DFT results

| formula | case | functional | E$_{vac}$ − E$_{VBM}$ [eV] |
|---|---|---|---|
| SnPtSe$_4$ | 2D sheet | GGA-PBEsol | 5.44 |
| ordered GeS$_{0.5}$Se$_{0.5}$ | 2D sheet, +4% biaxial strain in its plane | HSEsol | 5.33 |